Calculated properties

Compound & Symmetry & Functional & Result \\
\hline
Co2Pd & I4/mmm, no. 139 & r²SCAN & cobalt 3d occupation number per atom 7.6; barycentre of the filled part of the Co 3d band referenced to the Fermi energy -3.16 eV; palladium 4d occupation number per atom 9.4; barycentre of the filled part of the Pd 4d band referenced to the Fermi energy -3.35 eV \\
SrSbTe2F & P4/nmm, no. 129 & r2SCAN+rVV10 & antimony 5s occupation number per atom 1.9; occupied Sb 5s band centre relative to the VBM -9.26 eV; antimony 5p occupation number per atom 2.7; occupied Sb 5p band centre relative to the VBM -3.79 eV; tellurium 5s occupation number per atom 1.8; occupied Te 5s band centre relative to the VBM -10.90 eV \\
Nb4GaB & P4/mcc, no. 124 & r²SCAN & boron 2p occupation number per atom 2.4; barycentre of the filled part of the B 2p band referenced to the Fermi energy -3.07 eV \\
Sc2PtAu & Pmc21, no. 26 & r²SCAN & scandium 3d occupation number per atom 1.8; barycentre of the filled part of the Sc 3d band referenced to the Fermi energy -2.42 eV; platinum 5d occupation number per atom 9.0; barycentre of the filled part of the Pt 5d band referenced to the Fermi energy -3.58 eV; gold 5d occupation number per atom 9.6; barycentre of the filled part of the Au 5d band referenced to the Fermi energy -5.51 eV \\
Nb3WTe7Se & R3m, no. 160 & r2SCAN+rVV10 & niobium 4d occupation number per atom 4.3; barycentre of the filled part of the Nb 4d band referenced to the Fermi energy -2.29 eV; tungsten 5d occupation number per atom 5.0; barycentre of the filled part of the W 5d band referenced to the Fermi energy -2.92 eV; tellurium 5s occupation number per atom 1.8; barycentre of the filled part of the Te 5s band referenced to the Fermi energy -11.21 eV \\
CaPdSb & Pnma, no. 62 & r²SCAN & palladium 4d occupation number per atom 9.5; barycentre of the filled part of the Pd 4d band referenced to the Fermi energy -3.05 eV; antimony 5s occupation number per atom 1.7; barycentre of the filled part of the Sb 5s band referenced to the Fermi energy -9.69 eV; antimony 5p occupation number per atom 4.1; barycentre of the filled part of the Sb 5p band referenced to the Fermi energy -2.88 eV \\
C16H12N2O4S & P-1, no. 2 & r2SCAN+rVV10 & nitrogen 2p occupation number per atom 3.5; occupied N 2p band centre relative to the VBM -6.51 eV; sulfur 3p occupation number per atom 3.7; occupied S 3p band centre relative to the VBM -3.35 eV \\
SmAu2Al2 & P4/nmm, no. 129 & r²SCAN & samarium 5d occupation number per atom 2.2; barycentre of the filled part of the Sm 5d band referenced to the Fermi energy -2.23 eV; gold 5d occupation number per atom 9.6; barycentre of the filled part of the Au 5d band referenced to the Fermi energy -5.54 eV; aluminum 3p occupation number per atom 2.4; barycentre of the filled part of the Al 3p band referenced to the Fermi energy -3.23 eV \\
Li3Cr2TiSe6 & C2/m, no. 12 & r²SCAN & chromium 3d occupation number per atom 4.7; occupied Cr 3d band centre relative to the VBM -2.85 eV; titanium 3d occupation number per atom 2.6; occupied Ti 3d band centre relative to the VBM -2.41 eV; selenium 4p occupation number per atom 4.9; occupied Se 4p band centre relative to the VBM -3.42 eV \\
Hf5Rh6In & Immm, no. 71 & r²SCAN & hafnium 5d occupation number per atom 2.8; barycentre of the filled part of the Hf 5d band referenced to the Fermi energy -3.37 eV; rhodium 4d occupation number per atom 8.3; barycentre of the filled part of the Rh 4d band referenced to the Fermi energy -3.31 eV; indium 5s occupation number per atom 1.1; barycentre of the filled part of the In 5s band referenced to the Fermi energy -6.99 eV \\
Bi2NiTeO8 & Cmmm & r2SCAN+U & tellurium 5s occupation number per atom 0.7; barycentre of the filled part of the Te 5s band referenced to the Fermi energy -10.86 eV; tellurium 5p occupation number per atom 1.3; barycentre of the filled part of the Te 5p band referenced to the Fermi energy -6.60 eV; oxygen 2p occupation number per atom 5.0; barycentre of the filled part of the O 2p band referenced to the Fermi energy -3.73 eV \\
C4H10O2SSn & Pnma, no. 62 & r2SCAN+rVV10 & tin 5s occupation number per atom 1.1; occupied Sn 5s band centre relative to the VBM -6.57 eV; tin 5p occupation number per atom 1.5; occupied Sn 5p band centre relative to the VBM -3.84 eV; hydrogen 1s occupation number per atom 0.7; occupied H 1s band centre relative to the VBM -5.49 eV \\
BaLa2P & R3m & r2SCAN+rVV10 & barium 5p occupation number per atom 6.0; barycentre of the filled part of the Ba 5p band referenced to the Fermi energy -14.37 eV; lanthanum 5d occupation number per atom 2.2; barycentre of the filled part of the La 5d band referenced to the Fermi energy -1.63 eV; lanthanum 4f occupation number per atom 0.1; barycentre of the filled part of the La 4f band referenced to the Fermi energy -1.82 eV \\
TiFe4Ga & F-43m, no. 216 & r²SCAN & gallium 4p occupation number per atom 2.7; barycentre of the filled part of the Ga 4p band referenced to the Fermi energy -3.68 eV \\
Eu2GeS4 & P21/m & r²SCAN & sulfur 3p occupation number per atom 4.6; occupied S 3p band centre relative to the VBM -4.21 eV \\
Ru2Ir & Cm, no. 8 & r²SCAN & ruthenium 4d occupation number per atom 7.1; barycentre of the filled part of the Ru 4d band referenced to the Fermi energy -3.41 eV; iridium 5d occupation number per atom 7.8; barycentre of the filled part of the Ir 5d band referenced to the Fermi energy -4.15 eV \\
FrKTe5 & Cm, no. 8 & r2SCAN+rVV10 & potassium 3p occupation number per atom 6.0; occupied K 3p band centre relative to the VBM -14.61 eV; tellurium 5s occupation number per atom 1.9; occupied Te 5s band centre relative to the VBM -11.00 eV; tellurium 5p occupation number per atom 4.3; occupied Te 5p band centre relative to the VBM -2.49 eV \\
Sr3V2O8 & R-3m & r²SCAN & vanadium 3d occupation number per atom 3.0; occupied V 3d band centre relative to the VBM -2.77 eV; oxygen 2p occupation number per atom 5.0; occupied O 2p band centre relative to the VBM -1.68 eV \\
Sr2Pd3AgSn4 & P-4m2, no. 115 & r²SCAN & palladium 4d occupation number per atom 9.4; barycentre of the filled part of the Pd 4d band referenced to the Fermi energy -3.23 eV; silver 4d occupation number per atom 9.8; barycentre of the filled part of the Ag 4d band referenced to the Fermi energy -5.30 eV; tin 5s occupation number per atom 1.5; barycentre of the filled part of the Sn 5s band referenced to the Fermi energy -7.47 eV \\
AuScTe2 & P-421m, no. 113 & r2SCAN+rVV10 & gold 5d occupation number per atom 9.7; occupied Au 5d band centre relative to the VBM -4.53 eV; scandium 3d occupation number per atom 1.8; occupied Sc 3d band centre relative to the VBM -2.70 eV; tellurium 5s occupation number per atom 1.8; occupied Te 5s band centre relative to the VBM -11.83 eV \\
Ta3RuRh2 & Imma, no. 74 & r²SCAN & tantalum 5d occupation number per atom 3.8; barycentre of the filled part of the Ta 5d band referenced to the Fermi energy -2.80 eV; ruthenium 4d occupation number per atom 7.3; barycentre of the filled part of the Ru 4d band referenced to the Fermi energy -2.97 eV; rhodium 4d occupation number per atom 8.2; barycentre of the filled part of the Rh 4d band referenced to the Fermi energy -3.19 eV \\
CsRb2TlBr4 & P2/m, no. 10 & r2SCAN+rVV10 & cesium 5p occupation number per atom 6.0; occupied Cs 5p band centre relative to the VBM -6.63 eV; rubidium 4p occupation number per atom 6.0; occupied Rb 4p band centre relative to the VBM -9.23 eV; thallium 6s occupation number per atom 2.0; occupied Tl 6s band centre relative to the VBM -3.25 eV \\
Ti5Au6Al & Immm, no. 71 & r²SCAN & titanium 3d occupation number per atom 2.9; barycentre of the filled part of the Ti 3d band referenced to the Fermi energy -1.73 eV; gold 5d occupation number per atom 9.6; barycentre of the filled part of the Au 5d band referenced to the Fermi energy -5.34 eV; aluminum 3p occupation number per atom 2.8; barycentre of the filled part of the Al 3p band referenced to the Fermi energy -4.27 eV \\
C14H21NO3 & P21 & r2SCAN+rVV10 & carbon 2p occupation number per atom 2.8; occupied C 2p band centre relative to the VBM -4.72 eV; hydrogen 1s occupation number per atom 0.7; occupied H 1s band centre relative to the VBM -5.30 eV; oxygen 2p occupation number per atom 4.6; occupied O 2p band centre relative to the VBM -3.26 eV \\
C28H24N2O2S & C2, no. 5 & r2SCAN+rVV10 & nitrogen 2p occupation number per atom 3.5; occupied N 2p band centre relative to the VBM -5.57 eV; sulfur 3p occupation number per atom 4.0; occupied S 3p band centre relative to the VBM -2.21 eV \\
SrMnSbF & P4/nmm, no. 129 & r²SCAN & manganese 3d occupation number per atom 5.5; occupied Mn 3d band centre relative to the VBM -3.16 eV; antimony 5s occupation number per atom 1.7; occupied Sb 5s band centre relative to the VBM -9.25 eV; antimony 5p occupation number per atom 4.5; occupied Sb 5p band centre relative to the VBM -2.24 eV \\
Y2NiRhO6 & C2/m, no. 12 & r2SCAN+U & yttrium 4d occupation number per atom 1.2; occupied Y 4d band centre relative to the VBM -3.83 eV; nickel 3d occupation number per atom 8.2; occupied Ni 3d band centre relative to the VBM -3.22 eV; rhodium 4d occupation number per atom 7.0; occupied Rh 4d band centre relative to the VBM -3.26 eV \\
CaRhF6 & R-3, no. 148 & r²SCAN & rhodium 4d occupation number per atom 6.6; occupied Rh 4d band centre relative to the VBM -3.31 eV; fluorine 2p occupation number per atom 5.6; occupied F 2p band centre relative to the VBM -3.66 eV \\
La3Mg2Au3In & Amm2, no. 38 & r²SCAN & lanthanum 5d occupation number per atom 2.4; barycentre of the filled part of the La 5d band referenced to the Fermi energy -2.12 eV; lanthanum 4f occupation number per atom 0.2; barycentre of the filled part of the La 4f band referenced to the Fermi energy -1.68 eV; gold 5d occupation number per atom 9.6; barycentre of the filled part of the Au 5d band referenced to the Fermi energy -5.01 eV \\
CuMgAuO4 & Imma & r2SCAN+U & copper 3d occupation number per atom 9.0; occupied Cu 3d band centre relative to the VBM -4.82 eV; gold 5d occupation number per atom 8.7; occupied Au 5d band centre relative to the VBM -4.11 eV; oxygen 2p occupation number per atom 5.1; occupied O 2p band centre relative to the VBM -3.39 eV \\
MgSnP14 & Pnma & r²SCAN & tin 5s occupation number per atom 1.8; occupied Sn 5s band centre relative to the VBM -5.33 eV; tin 5p occupation number per atom 2.0; occupied Sn 5p band centre relative to the VBM -2.71 eV; phosphorus 3p occupation number per atom 3.4; occupied P 3p band centre relative to the VBM -3.77 eV \\
SrGeOS2 & P212121 & r²SCAN & sulfur 3p occupation number per atom 4.9; occupied S 3p band centre relative to the VBM -1.17 eV \\